Computed values

RPBE ΔSCF on r²SCAN+rVV10 geometries predicts that a surface W atom (bonded to H and 10 W, and to C of the adsorbate; level with the adsorbate-free surface's top heavy atom) beside the adsorbed product of the step Me* → CH2* + H* (earlier: Me is adsorbed alone) on bare W(110) (coverage 0.88 per nm²) (remark: its lab check passed, but had no case like this; the product may have lower forms) has a core-level W 4f7/2 binding energy (from the Fermi level, calibrated to one measured line) of 31.35 eV and a core-level W 4f7/2 binding-energy shift (relative to the substrate's own line) of -0.04 eV.